Simulation summary

Si0.5Ge0.5(100)-(2×1) slab with one H adsorbed on each atom of the surface dimers, reaction Si-H* + Ru(tmm)(CO)3 → Si-Ru(CO)3(tmm·H)* (Ru(tmm)(CO)3 = tricarbonyl(trimethylenemethane)ruthenium), cell footprint 1.22 nm² by rev-vdW-DF2//r2SCAN+rVV10 (remark: r2SCAN+rVV10 missed its lab check on barriers; from a constrained structure, not a true saddle; one random arrangement of the alloy) → energy barrier with respect to the adsorbed state 1.60 eV, transition-state energy referenced to the reactants at infinite separation 1.21 eV
anosovite-type tantalum(V) nitride, interstitial sodium by HSE06 + a hydrogenic model with r2SCAN's band mass (remark: a lower state may be missing; this method missed its lab check) → (0/+) CTL above the VBM 2.27 eV, (0/+) CTL below the CBM 0.00 eV
tetragonal BaTiO3 in P4mm, In on Ba's site by DD-RSH-CAM (remark: the perfect host is probably unstable at 0 K; this method missed its lab check on levels) → ZPL position for hole capture by a center of charge 0 3.03 eV, structural relaxation energy after a defect of charge 0 captures a hole 1.00 eV, average phonon energy for hole capture in charge state 0 56 meV, lower bound on the HR factor for hole capture at charge 0 17.8, classical barrier for nonradiative hole capture in charge state 0 1.04 eV, emission peak energy for radiative hole capture in charge state 0 2.03 eV
Mo(CO)6 adsorbed on α-quartz SiO2(0001) with 9.7 geminal silanols per nm², coverage 0.70 per nm², intact by RPBE-D3//r2SCAN+rVV10 (remark: the same calculation in r2SCAN+rVV10 missed its lab check) → adsorption energy E_ads (negative = exothermic) -0.48 eV
amorphous InGaZnO4 of low density (5.53 g/cm³), Zn atom (bonded to 5 O at 1.97 to 2.42 Å), defect-free, quenched sample 1 by HSE06 on r2SCAN geometries (remark: such values missed their lab check; a learned potential made the glass) → QCC C_Q for Zn-67 16.5 MHz
hafnium diantimonide (HfSb2) in P4/nmm, geometry optimized at the r²SCAN level by r2SCAN with spin–orbit coupling → ρλ along the a axis at constant λ 15.5 ×10⁻¹⁶ Ω m², product of bulk resistivity and electron mean free path for current along c, with constant mean free path 71.2 ×10⁻¹⁶ Ω m², ρλ product (constant mean free path, from the direction-averaged conductivity) 21.0 ×10⁻¹⁶ Ω m²
PhEt adsorbed on Ru(0001), PhEt: ethylbenzene by rev-vdW-DF2 → smallest bond length between C of the adsorbate and Ru of the surface 2.14 Å, maximum C-C bond length within the adsorbate 1.53 Å
non-crystalline In–Ga–Zn oxide with [In]:[Ga]:[Zn] = 3:1:2, Ga atom (bonded to 5 O; 2.43 Å from the defect) at an O vacancy holding one H (charge +1; as H on metal; the missing O was bonded to 2 In and 1 Ga; nearest metals In at 2.0 Å, In at 2.4 Å, Ga at 2.4 Å, Ga at 3.2 Å and Zn at 3.5 Å) by HSE06 on r2SCAN geometries (remark: such values missed their lab check; a learned potential made the glass) → NQCC C_Q for Ga-71 20.4 MHz
the (21-32) twin boundary in hcp Zr by RPBE (remark: not checked against measurements) → work of separation into two free surfaces 2.57 J/m²
an isolated pair of neutral Mg and Zn atoms, lowest electronic state found, head-on collision, by centre-of-mass energy by scalar-relativistic Hartree-Fock (remark: not checked against measurements) → distance of closest approach at 1000 eV 0.4462 Å, distance of closest approach at 3000 eV 0.2946 Å
aqueous half-reaction [VO(H2O)5]²⁺ + H⁺ + e⁻ ⇌ [V(OH)(H2O)5]²⁺ by LC-ωPBE-D3(BJ)/SMD//B3LYP-D4 with no outer waters (remark: the same calculation in ωB97M-V/SMD missed its lab check; the method's mean absolute error on like measurements is 0.44 V) → E° vs SHE 0.65 V
4H-silicon carbide, carbon–oxygen defect pair (C_Si–O_C), most favourable atomic arrangement for each defect charge by DFT-r2SCAN (remark: not checked against measurements) → lowest principal elastic dipole moment at charge 0 (positive sign: defect expands the lattice) -19.6 eV, intermediate principal elastic dipole component, charge 0 (sign convention: positive = expansive) -18.2 eV, largest principal value of the elastic dipole tensor in charge state 0 (positive for lattice expansion) 5.6 eV
non-crystalline In–Ga–Zn oxide with [In]:[Ga]:[Zn] = 4:1:1, O atom (neighbours Zn at 1.94 Å (which has 4 O), In at 2.09 Å (6 O), In at 2.11 Å (5 O); 2.63 Å from the defect) at interstitial H (charge -1; as H on metal; nearest metals In at 1.8 Å, In at 2.1 Å, Zn at 2.2 Å, Zn at 2.8 Å and Ga at 3.0 Å) by LAK ΔSCF on r2SCAN geometries (remark: not checked against measurements; a learned potential made the glass; the structure isn't a minimum in HSE06; usually not the lowest form at this charge; without the cell's charged background, about 0.2 eV higher per unit of positive charge) → ΔEB(O 1s) with respect to the pristine-film O average -0.77 eV
near-interface regular Al–O bond, a-Al2O3 on a-InGaZnO4, 0.3 Å into the amorphous InGaZnO4 from interface 1, total charge 0, reaction: among the atoms of Al-O + HF, a step that breaks In-O, In-O, In-O, In-O, In-O, O-Al and O-H and forms In-F, In-O, In-O, In-O, In-O, O-Al and O-H by DFT-HSE06 (remark: one path at one site in one model; may include a change elsewhere in the stack; not checked against measurements) → reaction energy, ΔE 0.18 eV
dissociation of adsorbed Cu(CH3C(O)CHC(CH2)O)(acac) into Cu(acac)* and CH3C(O)CHC(CH2)O* on Cu(111), acac: acetylacetonate by RPBE//rev-vdW-DF2 → activation energy from the adsorbed reactant 0.51 eV
α-Al2O3 (surface orientation (0001), no adsorbates), ordered monolayer of the alcohol C18H38O (R-OH → RO* + H*, R = octadecyl, H* on a surface anion), 2.56 molecules/nm², 1 per cell by BEEF-vdW on rev-vdW-DF2 geometries (remark: this kind of calculation missed its lab check; such changes were mostly too negative) → vacuum level shift ΔE_vac on coating, excluding band bending 0.39 eV
gas-phase bond fission of RhCl2 yielding RhCl + Cl by ωB97M-V//ωB97X-D3(BJ) (remark: not checked against measurements) → BDE at 0 K 3.06 eV
lone nickel adatom on suspended monolayer graphene with a subnanometre one-ring pore (six C atoms removed) whose 6 edge atoms are each capped by one fluorine atom by r2SCAN+rVV10 (remark: not checked against measurements; a trap on the path costs more to leave) → cross-layer diffusion barrier starting at the landing site 0.96 eV
amorphous In-Ga-Zn oxide (In:Ga:Zn = 2:2:1), O atom (neighbours Ga at 1.88 Å (which has 4 O), Ga at 1.90 Å (5 O), Zn at 2.03 Å (5 O); H at 2.10 Å; 2.1 Å from the defect) at interstitial H (charge 0; as H on metal; nearest metals Zn at 1.7 Å, Ga at 1.9 Å, In at 2.9 Å, Ga at 3.1 Å and In at 3.1 Å) by HSE06 on r2SCAN geometries (remark: a learned potential made the glass; the structure isn't a minimum in HSE06; this form is never the stable one in HSE06) → A_iso(¹⁷O) -52.0 MHz, ¹⁷O hyperfine principal value (smallest in magnitude) -23.0 MHz, intermediate-magnitude principal component of the oxygen-17 hyperfine interaction -25.0 MHz, principal ¹⁷O hyperfine coupling constant of largest magnitude -109 MHz
diamond cubic silicon in Fd-3m, interstitial tantalum, total magnetization (μB): 2 for q = +1, 1 for q = 0 by DD-r2SCAN (remark: the spin is unsure; from an extrapolated curve; such barriers missed their lab check, and real ones can be far lower) → classical electron trapping barrier from configuration-coordinate potential energy curves, defect charge +1 before capture 0.82 eV, classical hole trapping barrier from configuration-coordinate potential energy curves, defect charge 0 before capture 1.00 eV
ZrPdSb (zirconium palladium antimonide) in Pnma, r²SCAN meta-GGA geometry, axes labelled c, a, b from longest to shortest by DFT-PBEsol → G/A (ballistic) across (001) 0.258 ×10¹⁵ S/m², G/A (ballistic) across (100) 0.311 ×10¹⁵ S/m², G/A (ballistic) across (010) 0.221 ×10¹⁵ S/m², G/A (ballistic) across (110) 0.249 ×10¹⁵ S/m², G/A (ballistic) across (101) 0.314 ×10¹⁵ S/m², G/A (ballistic) across (011) 0.230 ×10¹⁵ S/m²
amorphous In-Ga-Zn oxide (In:Ga:Zn = 1:1:4), O atom (bonded to 1 Ga and 3 Zn at 1.87 to 2.06 Å), defect-free, quenched sample 4 by DFT-r2SCAN (remark: such values missed their lab check; a learned potential made the glass) → ¹⁷O quadrupole coupling constant (C_Q) -3.36 MHz, quadrupolar asymmetry parameter ηQ 0.42
monoclinic HfO2 in P21/c, Co on Hf's site, net spin 4 μB at charge -1 and 3 μB at charge -2 by DFT-r2SCAN (remark: such values missed their lab check) → FWHM at 0 K of the luminescence from electron capture by a centre of charge -1 0.51 eV
gaseous IrI3, name: iridium triiodide by ωB97M-V//ωB97X-D3(BJ) (remark: not checked against measurements; a ground state's spin is unsure) → adiabatic ionization energy 8.38 eV, AEA 3.81 eV
clean Mo(110) surface, reaction [O]* + MoO2(acac)2 → acac* + [O]MoO2(acac) (MoO2(acac)2 = bis(acetylacetonato)dioxomolybdenum) at a full inhibitor layer of acetic acid (bound by AcOH → C2H3O* + O* + ½ H2; 3.9 per nm²), cell footprint 1.54 nm² by optB88-vdW//r2SCAN+rVV10 (remark: not checked against measurements) → overall energy change of reaction from isolated reactants to isolated products 2.64 eV
one H atom captured in an O vacancy in a-InGaZnO_x (In:Ga:Zn = 4:2:3), sample size 17 (sites that can act as electron traps), Fermi level at EC by HSE06 (relaxed in HSE06) (remark: a learned potential made the glass; not checked against measurements) → sites stable in the +1 charge state, as a share of all sites 100 %
gas-phase dissociative electron attachment e⁻ + Ti(NHMe)4 → Ti(NHMe)3 + NHMe⁻ by ωB97M-V//ωB97X-D3(BJ) (remark: not checked against measurements) → thermodynamic threshold energy at 0 K 2.97 eV
bare TiN(100), reaction [C4H10O3P]* + Mo(cht)(CO)3 → [C4H10O3P]Mo(cht)(CO)2* + CO (Mo(cht)(CO)3 = tricarbonyl(cycloheptatriene)molybdenum) at a full inhibitor layer of butylphosphonic acid (bound by BuPO3H2 → PC4H10O3* + ½ H2; 5.6 per nm²), 1.78 nm² cell, gas at 10 Pa by transition-state theory on r2SCAN+rVV10 (remark: not checked against measurements; a structure isn't fully relaxed; from a constrained structure, not a true saddle; the final products' energy is unknown; with estimated vibrations) → log10 of the net rate per site in s⁻¹ at 150 °C, for this reaction in the absence of competing ones -111.0, log10 of the net rate per site in s⁻¹ at 250 °C, for this reaction in the absence of competing ones -90.4, log10 of the net rate per site in s⁻¹ at 350 °C, for this reaction in the absence of competing ones -76.4
fcc rhodium, He_i diffusion, path: the lowest for long-range travel by DFT-r2SCAN (remark: the same calculation in PBEsol missed its lab check) → lowest principal component of the activation elastic dipole tensor, transition state minus the orientation average of the ground state (positive if the crystal expands) -1.3 eV, middle eigenvalue of ΔP = P_saddle − ⟨P_ground state⟩, with ⟨ ⟩ the average over orientations (positive for lattice expansion) 1.2 eV, largest eigenvalue of ΔPij = Pij(saddle) − ⟨Pij(ground state)⟩ averaged over orientations (positive for lattice expansion) 4.3 eV
beta-Si3N4 in P63/m, P on Si's site next to a vacancy of Si, charge -3, Cs symmetry by DFT-r2SCAN (remark: further local modes may be missing) → d_min(P–N) at the defect 1.502 Å, total spin magnetic moment 0 μB
gas-phase reaction between RuO4 and CH3OH yielding the addition product RuO2(OHCH2O)(OH) by PW6B95-D3(BJ)//ωB97X-D3(BJ) (remark: not checked against measurements; spin-contaminated) → ΔH‡(298 K) relative to separated reactants on the singlet surface 61.4 kJ mol⁻¹
zincblende gallium phosphide in F-43m, germanium–vacancy pair moving on the gallium sublattice, path: the lowest for long-range travel, charge -2 by DFT-HSE06 (remark: not checked against measurements) → migration barrier 2.41 eV, migration volume (positive if pressure raises the barrier) -0.3 Å³, minimum ∂Em/∂ε_biax over orientations, (001) plane, tensile strain positive -52 meV/%, strain derivative of the migration barrier for biaxial strain in the (001) plane (tensile positive), maximum over orientations 111 meV/%, minimum strain derivative of the migration barrier over orientations, uniaxial stress along [110] (tensile strain positive) -32 meV/%, upper limit over orientations of the slope of hopping barrier versus tensile strain, uniaxial loading along [110] 66 meV/%